DFT results

1. amorphous Y53Hf47 oxynitride with 26% N: r²SCAN+rVV10 (remark: a learned potential made the glass) density ρ 7.273 g/cm^3, Young's modulus 125 GPa, average coordination number of the cations 5.97, mean nearest-neighbour bond distance 2.227 Å, formation energy relative to the pure elements -3.23 eV/atom
2. amorphous Hf0.56Al0.3Si0.14O1.85: r²SCAN+rVV10 (remark: a learned potential made the glass) density ρ 6.889 g/cm^3, Young's modulus 138 GPa, average coordination number of the cations 5.57, mean nearest-neighbour bond distance 1.985 Å, formation energy relative to the pure elements -3.46 eV/atom
3. amorphous InSnGaOx (In:Sn:Ga = 50:26:24): r²SCAN+rVV10 (remark: a learned potential made the glass) density ρ 6.500 g/cm^3, Young's modulus 118 GPa, average coordination number of the cations 5.46, mean nearest-neighbour bond distance 2.082 Å, formation energy relative to the pure elements -1.82 eV/atom
4. amorphous Zn0.64Zr0.2Sn0.16O1.36: r²SCAN+rVV10 (remark: a learned potential made the glass) density ρ 5.811 g/cm^3, Young's modulus 110 GPa, average coordination number of the cations 4.93, mean nearest-neighbour bond distance 2.038 Å, formation energy relative to the pure elements -2.12 eV/atom
5. amorphous Hf0.51Ti0.33Y0.16O1.92: r²SCAN+rVV10 (remark: a learned potential made the glass) density ρ 7.134 g/cm^3, Young's modulus 141 GPa, average coordination number of the cations 6.30, mean nearest-neighbour bond distance 2.102 Å, formation energy relative to the pure elements -3.62 eV/atom
6. amorphous Co89Nb11: r²SCAN (remark: a learned potential made the glass) density ρ 8.911 g/cm^3, average CN 12.6, mean nearest-neighbour bond distance 2.565 Å, formation energy relative to the pure elements 0.0896 eV/atom
7. amorphous SiTeOx (Si:Te = 13:87): r²SCAN+rVV10 (remark: a learned potential made the glass) density ρ 5.214 g/cm^3, Young's modulus 44.7 GPa, average coordination number of the cations 4.14, mean nearest-neighbour bond distance 1.937 Å, formation energy relative to the pure elements -1.32 eV/atom
8. amorphous Sn0.53Al0.24Si0.23O1.88: r²SCAN+rVV10 (remark: a learned potential made the glass) density ρ 4.834 g/cm^3, Young's modulus 109 GPa, average coordination number of the cations 5.05, mean nearest-neighbour bond distance 1.926 Å, formation energy relative to the pure elements -2.29 eV/atom